Simulation summary

filled Re3B-type V3PN by PBEsol+DMFT → calculated VBM–CBM gap 0.00 eV; vs lab value: band gap = 0 eV (filled Re3B type, a metal, no gap)
TiSn2S2Se4 (space group P-3m1), P substituting for Se (next to 3 Ti), 1 in 16 by rVV10 (remark: doubtful) → substitution energy E_sub 1.37 eV